Compound  System  Functional  Remark  Result
amorphous GeS2  one Ar atom, at one cell's bottleneck, centred 2.48 Å from the nearest atom of the undisturbed glass, closest contact Ar to S 3.02 Å, at the transition state  r²SCAN+rVV10  a learned potential made the glass; the top is approximate, as no saddle converged  q_Bader(Ar) -0.03 e; maximum displacement magnitude among the glass matrix atoms 0.65 Å; ΔE_strain of the amorphous host 0.37 eV
amorphous SiO_x (x = 1.75) in a supercell of composition Si40O70  one Ar atom, at one cell's lowest site, centred 3.17 Å from the nearest atom of the undisturbed glass, closest contact Ar to O 3.24 Å, at rest  r²SCAN+rVV10  the glass is a bond-switching model  q_Bader(Ar) 0.00 e; maximum displacement magnitude among the glass matrix atoms 0.08 Å; ΔE_strain of the amorphous host 0.00 eV
fluorinated silica glass (SiOF) at 7 at.% F (simulated as Si36F8O68)  one Ar atom, at one cell's bottleneck, in a ring of 8 Si and 8 O atoms, centred 1.76 Å from the nearest atom of the undisturbed glass, closest contact Ar to F 2.62 Å, at the transition state  r²SCAN+rVV10  the glass is a bond-switching model  q_Bader(Ar) 0.00 e; maximum displacement magnitude among the glass matrix atoms 1.15 Å; ΔE_strain of the amorphous host 0.64 eV
Ta2O5 with an amorphous structure  one Ar atom, at one cell's bottleneck, in a ring of 5 Ta and 5 O atoms, centred 0.56 Å from the nearest atom of the undisturbed glass, closest contact Ar to O 2.55 Å, at the transition state  r²SCAN+rVV10  a learned potential made the glass; bonds of the glass change  q_Bader(Ar) -0.01 e; maximum displacement magnitude among the glass matrix atoms 2.32 Å; ΔE_strain of the amorphous host 1.51 eV; ΔE_strain remaining in the host after gas removal 0.52 eV
low-density a-SiO2  one Ar atom, at one cell's bottleneck, in a ring of 9 Si and 9 O atoms, centred 2.61 Å from the nearest atom of the undisturbed glass, closest contact Ar to O 2.83 Å, at the transition state  r²SCAN+rVV10  the glass is a bond-switching model  q_Bader(Ar) 0.00 e; maximum displacement magnitude among the glass matrix atoms 0.22 Å; ΔE_strain of the amorphous host 0.09 eV
Nb2O5 with an amorphous structure  one Ar atom, at one cell's bottleneck, in a ring of 5 Nb and 5 O atoms, centred 1.91 Å from the nearest atom of the undisturbed glass, closest contact Ar to O 2.48 Å, at the transition state  r²SCAN+rVV10  a learned potential made the glass; bonds of the glass change  q_Bader(Ar) 0.00 e; maximum displacement magnitude among the glass matrix atoms 0.63 Å; ΔE_strain of the amorphous host 1.21 eV; ΔE_strain remaining in the host after gas removal 0.11 eV
ZrO2 with an amorphous structure  one Ar atom, at one cell's bottleneck, in a ring of 5 Zr and 5 O atoms, centred 1.74 Å from the nearest atom of the undisturbed glass, closest contact Ar to O 2.36 Å, at the transition state  r²SCAN+rVV10  a learned potential made the glass; bonds of the glass change; a lower path may be missing  q_Bader(Ar) -0.04 e; maximum displacement magnitude among the glass matrix atoms 2.10 Å; ΔE_strain of the amorphous host 3.34 eV; ΔE_strain remaining in the host after gas removal 1.26 eV
Si30B8O72 model of borosilicate glass with four B for every 15 Si  one Ar atom, at one cell's lowest site, centred 3.57 Å from the nearest atom of the undisturbed glass, closest contact Ar to O 3.58 Å, at rest  r²SCAN+rVV10  the glass is a bond-switching model  q_Bader(Ar) 0.00 e; maximum displacement magnitude among the glass matrix atoms 0.01 Å; ΔE_strain of the amorphous host 0.00 eV